| Crystal | Symmetry | Case | Functional | Electronic density of states near the Fermi level (within about 0.4 eV) [states/eV per atom] |
|---|---|---|---|---|
| yuanjiangite (AuSn) | - | silicon atom occupying a gold lattice site, 1 out of 16 | HSE06 | 0.315 |
| Nb3Ru4Ga | R-3m | - | r²SCAN | 0.849 |
| MgPt8 | I4/mmm | copper atom occupying a platinum lattice site (next to 1 Mg and 11 Pt), 1 out of 24 | r2SCAN+rVV10 | 0.931 |
| Zr5Pb3Te | P63/mcm | neutral zirconium vacancy (8-fold site), supercell of 36 atoms | rev-vdW-DF2 | 0.624 |